Calculated properties

According to r²SCAN-D4//ωB97X-D3(BJ), the gas-phase dissociative electron attachment e⁻ + RhCp(vtms)(CO) → RhCp(vtms)⁻ (rearranged) + CO (vtms: vinyltrimethylsilane) (remark: not checked against measurements) has a thermodynamic threshold energy at 0 K of 0.99 eV. According to PBE0-D3(BJ)//ωB97X-D3(BJ), the gas-phase dissociative ionization e⁻ + SbMe2(OiPr) → SbMe(OiPr) + CH3⁺ + 2 e⁻ (remark: not checked against measurements) has a thermodynamic threshold energy at 0 K of 12.44 eV. According to B2GP-PLYP-D3(BJ)//ωB97X-D3(BJ), electron-impact cracking of SeCl(NiPr2) gas to SeCl⁺ + NiPr2 + 2e⁻ (remark: not checked against measurements) has a thermodynamic threshold energy at 0 K of 11.65 eV. According to B2GP-PLYP-D3(BJ)//ωB97X-D3(BJ), the gas-phase dissociative electron attachment e⁻ + MoO2H(iPr-amd) → Mo(O)H(iPr-amd) + O⁻ (iPr-amd: N,N'-diisopropylacetamidinato) (remark: not checked against measurements; a ground state's spin is unsure) has a thermodynamic threshold energy at 0 K of 5.28 eV.